Calculated properties

According to DFT (LDA), MoI3 (space group Pmmn) (remark: doubtful: the run may have ended in a false, metastable or unconverged electronic or spin state) has a largest spin moment on one atom of 0.000 μB. According to DFT-PBEsol, Br substituting for I in a sheet of ThNI (25% Br) has an ionization energy of 5.85 eV. According to HISS, P at the O position (4-fold site) in orthorhombic LaLuO3 (substituted fraction x = 1/24) has a computed widest gap near the Fermi level of 2.988 eV, a computed gap between filled and empty levels of 2.045 eV, a net spin moment of the cell of 1 μB and a largest spin moment on one atom of 0.521 μB. In experiments on undoped LaLuO3 (perovskite, Pnma), the optical gap is 5.6 eV. At the DFT-PBEsol level, orthorhombic Ag6Cu5Al (space group Amm2) shows a density of states within about 0.4 eV of the Fermi level of 0.316 states/eV per atom. According to DFT (LDA), the (100) facet of tetragonal BaMn2C2 (space group I4/mmm) (8.9 Å slab) has a net magnetic moment of 0.36 μB/atom. At the HISS level, the (001) surface of Ca2BiF (space group P21/c) (6.9 Å film) shows an ionization energy of 3.87 eV. According to DFT-PBEsol, a neutral S monovacancy in a sheet of Hf2TiS6 (36 atoms per supercell, pure elements as reference) (remark: doubtful) has a formation energy of 2.45 eV. At the r2SCAN+rVV10+SOC level, Sb at the Se position in tetragonal NiCo2Se4 (space group I41/amd) (substituted fraction x = 1/16) (remark: doubtful: it includes the strain energy of another functional's geometry) shows a substitution energy of 0.96 eV.